When a 2D slab of ordered W<sub>0.5</sub>Mo<sub>0.5</sub>Te<sub>2</sub> (biaxially strained in plane by +1.2%) is calculated with Stillinger-Weber (force field), the strain-induced change in total energy is 3.403 meV per atom and the avg. in-plane σ<sub>2D</sub> (tension > 0) is 1.202 N/m.
We ran MACE-MPA-0 (machine-learned potential) on InYN<sub>2</sub> (space group C2/m, #12) (under uniaxial strain of +1% in the [100] direction) and found that its strain-induced change in total energy is 1.102 meV per atom and its uniaxial stress (tension positive) is 2.524 GPa.
We ran PET-OMat-S+D3(BJ) (machine-learned potential) on Sn<sub>4</sub>ZrS<sub>8</sub>Se<sub>2</sub> (space group P3m1, #156) (+1.5% equibiaxial strain in (0001), other strain components zero) and found that its strain-induced change in total energy is 5.038 meV per atom and its average in-plane stress (tensile positive) is 2.224 GPa.
We ran PBE on orthorhombic NaBF<sub>4</sub> (+2% equibiaxial strain in (001), other strain components zero) and found that its strain-induced change in total energy is 0.359 meV per atom and its average in-plane stress (tensile positive) is 0.933 GPa.
When W<sub>2</sub>TaN<sub>3</sub> (space group P-6m2, #187) ((0001) in-plane biaxial strain of -2%) is calculated with PET-OMAD-S (machine-learned potential), the strain-induced change in total energy is 14.82 meV per atom and the average in-plane stress (tensile positive) is -12.09 GPa.
We ran PBEsol on B<sub>5</sub>P<sub>3</sub>As<sub>2</sub> (space group R3m, #160) (under uniaxial strain of +1.5% in the [0001] direction) and found that its strain-induced change in total energy is 3.142 meV per atom and its uniaxial stress (tension positive) is 5.472 GPa.
We ran SevenNet-l3i5+D3(BJ) (machine-learned potential) on Pb2HfZrO6 (space group R3m) (+2.4% biaxial strain in the (11-20) plane) and found that its strain-induced change in total energy is 10.79 meV per atom and its average in-plane stress (tensile positive) is 4.690 GPa.
We ran PBEsol on a 2D slab of GeSnS<sub>2</sub>Se<sub>2</sub> (uniaxially strained by -2.4% along a shortest lattice vector) and found that its strain-induced change in total energy is 5.341 meV per atom and its uniaxial stress (tension positive) is -1.878 N/m.
When Nb<sub>2</sub>TiN<sub>3</sub> (space group I4/mmm, #139) (under uniaxial strain of -2% in the [110] direction) is calculated with PET-OMat-S (machine-learned potential), the strain-induced change in total energy is 7.708 meV per atom and the uniaxial stress (tension positive) is -12.13 GPa.
We ran MS2 on Sn<sub>2</sub>GeTe<sub>3</sub> (space group P-3m1, #164) ((0001) in-plane biaxial strain of -1%) (remark: doubtful) and found that its strain-induced change in total energy is 1.398 meV per atom.
We ran MACE-MPA-0 (machine-learned potential) on SnGe4Si (space group P3m1) (-2.25% biaxial strain in the (11-20) plane, other dimensions held) and found that its strain-induced change in total energy is 12.93 meV per atom and its average in-plane stress (tensile positive) is -3.964 GPa.
When KBaFe4As4 (space group C2/m) (+1.5% biaxial strain in the (100) plane) is calculated with MACE-MPA-0 (machine-learned potential), the strain-induced change in total energy is 2.412 meV per atom and the average in-plane stress (tensile positive) is 1.280 GPa.
When V2CN (space group P-3m1) (+1% uniaxial strain along [0001]) is calculated with CHGNet 0.3.0 (machine-learned potential), the strain-induced change in total energy is 1.022 meV per atom and the uniaxial stress (tension positive) is 3.786 GPa.
We ran PET-OMAD-S (machine-learned potential) on Sc4GaAl3N8 (space group Pm) (-1% uniaxial strain along [100]) and found that its strain-induced change in total energy is 1.307 meV per atom and its uniaxial stress (tension positive) is -4.182 GPa.
We ran PET-OMAD-S (machine-learned potential) on Co<sub>6</sub>LiP<sub>4</sub> (space group P-6m2, #187) ((11-20) in-plane biaxial strain of -1%) and found that its strain-induced change in total energy is 2.508 meV per atom and its average in-plane stress (tensile positive) is -3.820 GPa.
We ran PET-MAD-S 1.6 (machine-learned potential) on AlGaInN<sub>3</sub> (space group P3m1, #156) (+3.6% strain along [0001], no Poisson relaxation) and found that its strain-induced change in total energy is 16.85 meV per atom and its uniaxial stress (tension positive) is 11.89 GPa.
When ordered Sn<sub>0.75</sub>Si<sub>0.25</sub>O<sub>2</sub> (space group R-3, #148) (under uniaxial strain of +2% in the [11-20] direction) is calculated with r²SCAN, the strain-induced change in total energy is 4.090 meV per atom and the uniaxial stress (tension positive) is 6.682 GPa.
We ran SevenNet-l3i5 (machine-learned potential) on AuNi (space group C2/m, #12) ((100) in-plane biaxial strain of -1%) and found that its strain-induced change in total energy is 2.401 meV per atom and its average in-plane stress (tensile positive) is -2.677 GPa.
When MoW<sub>2</sub>O<sub>9</sub> (space group Cmmm, #65) (under uniaxial strain of -1% in the [100] direction) is calculated with PBE, the strain-induced change in total energy is 1.826 meV per atom and the uniaxial stress (tension positive) is -3.541 GPa.
We ran r²SCAN on rock-salt PbSe (space group Fm-3m, #225) ((001) in-plane biaxial strain of -2%) and found that its strain-induced change in total energy is 11.48 meV per atom and its average in-plane stress (tensile positive) is -3.197 GPa.
When CaPt2Al9 (space group P6/mmm) (+1% biaxial strain in the (0001) plane) is calculated with PBE, the strain-induced change in total energy is 2.303 meV per atom and the average in-plane stress (tensile positive) is 1.959 GPa.
We ran LAK on Ru<sub>3</sub>Ta (space group Pm-3m, #221) (under uniaxial strain of +0.5% in the [110] direction) (remark: doubtful: the k-mesh, or the interpolation on it, may be too coarse) and found that its strain-induced change in total energy is 0.291 meV per atom and its uniaxial stress (tension positive) is 1.453 GPa.
When InAlO3 (space group Imma) (-1% biaxial strain in the (010) plane) is calculated with PBE, the strain-induced change in total energy is 2.835 meV per atom and the average in-plane stress (tensile positive) is -4.160 GPa.
When ordered Si<sub>0.5</sub>Ge<sub>2.5</sub>N<sub>4</sub> (space group I-4, #82) ((001) in-plane biaxial strain of +1%) is calculated with PET-OMAD-S (machine-learned potential), the strain-induced change in total energy is 1.716 meV per atom and the average in-plane stress (tensile positive) is 2.518 GPa.